formula & symmetry & case & theory & remark & result & lab value \\
\hline
Lu2Mo4O15 & P21/c & - & perturbation theory (r2SCAN) & - & electronic permittivity, as AMSET was given it 3.5 & - \\
Sc2TaCo3 & Cmmm & gap: HSE06 & an index that was given by hand & with an index that was given by hand & mask's difference in best focus between two pitches 6.1 nm; thickness for an optical density of 3 at 193 nm 44 nm; contrast of the mask's dense lines 94.4 %; film's refractive index n at 193 nm 2.00; film's extinction coefficient k at 193 nm 2.39 & - \\
KRuO3 & Pm-3m & - & r²SCAN & - & bulk modulus 188 GPa & - \\
LuNi2Cd & Fm-3m & - & r²SCAN & - & density 10.51 g/cm³; energy above competing phases 145 meV/atom; cohesive energy 3.88 eV/atom; states at Fermi level 0.67 per eV per atom & - \\
TcRuSi & I4mm & spin-orbit: if heavy & isotropic Eliashberg theory in r2SCAN & - & superconducting temperature by isotropic Eliashberg theory in r2SCAN, with any correction for spin-orbit coupling 6.7 K & - \\
Ta8WRe3Au12 & Pm & - & r²SCAN & - & net magnetic moment 0.0 μB per atom & - \\
BaCd4S5 & P-4m2 & - & HSE & - & theoretical least direct gap 2.46 eV & - \\
SmNiP & P63/mmc & (10-13) surface, no spin & r²SCAN & - & surface energy 1.5 J/m² & - \\
ZnAl4P4S & R3m & - & HSE06 with spin-orbit coupling where it matters, at 300 K & - & density-of-states mass of the electrons in HSE06 0.85 mₑ & - \\
LiNbO3-type ZnTiO3 & R3c & - & r²SCAN & - & density 5.22 g/cm³; energy above competing phases 35 meV/atom; cohesive energy 5.56 eV/atom & ZnTiO3 (R-3): density 5.16 g/cm³ \\
Ca9Sn3N2 & P-3m1 & (01-12) surface & r²SCAN & - & surface energy 0.8 J/m² & - \\
Mg2Fe3GeSi2N8 & P1 & - & r²SCAN & - & bulk modulus 181 GPa & - \\